triclinic Cl8 Mn1 Rb1 Zn2 (P-1, #2) / r²SCAN+U+rVV10 shifted to the HSE06 gap / refractive index at 589 nm in a direction 49° from the b axis 1.68 / refractive index at 589 nm at 45° to the c axis 1.98 / refractive index at 589 nm for light polarized at 21° to a 2.13
triclinic H1 S4 Tl1 (P-1, #2) / r²SCAN+rVV10 shifted to the HSE06 gap / refractive index at 589 nm for light polarized at 48° to a 2.27 / refractive index at 589 nm in a direction 39° from the b axis 2.46 / refractive index at 589 nm at 39° to the c axis 2.76
monoclinic CmPO4 (P21/c, #14) / r²SCAN shifted to the HSE06 gap / real part of the refractive index for E ∥ b at 589 nm 1.79 / n(589 nm, E ⊥ ab) 1.80 / a-axis refractive index at 589 nm 1.83
tetragonal As1 Cd1 Cs1 (P4/nmm, #129) / r²SCAN+rVV10 shifted to the HSE06 gap / n(E ⊥ c) at 589 nm 3.44 / refractive index for 589 nm light polarised parallel to the c-axis 3.29
monoclinic Cd2 O6 Rb3 Sb1 (C2/m, #12) / r²SCAN shifted to the HSE06 gap / n(589 nm, E ⊥ ab) 1.88 / real part of the refractive index for E ∥ b at 589 nm 1.95 / a-axis refractive index at 589 nm 1.95
rhombohedral Cr1 Ga2 O6 V1 (R3, #146) / r²SCAN+U shifted to the HSE06 gap / n(E ⊥ c) at 589 nm 2.14 / refractive index for 589 nm light polarised parallel to the c-axis 2.12
SrMgSi (P63/mmc) / r²SCAN shifted to the HSE06 gap / n(E ⊥ c) at 589 nm 4.01 / refractive index for 589 nm light polarised parallel to the c-axis 2.39
monoclinic Ca1 Ni2 O4 (C2/m, #12) / r²SCAN+U shifted to the HSE06 gap / refractive index at 589 nm at 25° to the c axis 2.58 / real part of the refractive index for E ∥ b at 589 nm 2.78 / refractive index at 589 nm for light polarized at 13° to a 2.91
Y6CrSi2S14 (P1) / r²SCAN shifted to the HSE06 gap / refractive index at 589 nm at 54° to the c axis 2.60 / refractive index at 589 nm in a direction 23° from the b axis 2.63 / refractive index at 589 nm for light polarized at 33° to a 2.75
monoclinic Ag1 Br6 In1 Rb1 (C2, #5) / r²SCAN+rVV10 shifted to the HSE06 gap / refractive index at 589 nm for light polarized at 37° to a 2.02 / refractive index at 589 nm in a direction 42° from the b axis 2.14 / refractive index at 589 nm at 29° to the c axis 2.28
Sr2CuNpO6 (C2/m) / r²SCAN shifted to the HSE06 gap / refractive index along a* (λ = 589 nm) 2.14 / real part of the refractive index for E ∥ b at 589 nm 2.26 / refractive index for 589 nm light polarised parallel to the c-axis 2.31
monoclinic Be2 H6 Sr1 (C2/m, #12) / r²SCAN shifted to the HSE06 gap / index of refraction at 589 nm almost perpendicular to the ab-plane 1.85 / refractive index at 589 nm for light polarized at 3° to a 1.92 / real part of the refractive index for E ∥ b at 589 nm 1.93
tetragonal Br5 Co1 K2 (I4mm, #107) / r²SCAN+U+rVV10 shifted to the HSE06 gap / n(E ⊥ c) at 589 nm 0.71 / refractive index for 589 nm light polarised parallel to the c-axis 1.56
monoclinic Ag2 Ce1 Cl8 Na1 (P2/m, #10) / r²SCAN+rVV10 shifted to the HSE06 gap / real part of the refractive index for E ∥ b at 589 nm 2.03 / refractive index (589 nm, nearly ⊥ bc plane) 2.01 / refractive index at 589 nm at 3° to the c axis 2.01
Li3NiMn3O8 (P-1) / r²SCAN+U shifted to the HSE06 gap / refractive index at 589 nm at 35° to the c axis 2.13 / refractive index at 589 nm in a direction 56° from the b axis 2.37 / refractive index at 589 nm for light polarized at 23° to a 2.42
orthorhombic P1 S10 Ti2 (P21212, #18) / r²SCAN+rVV10 shifted to the HSE06 gap / a-axis refractive index at 589 nm 2.92 / real part of the refractive index for E ∥ b at 589 nm 2.65 / refractive index for 589 nm light polarised parallel to the c-axis 2.58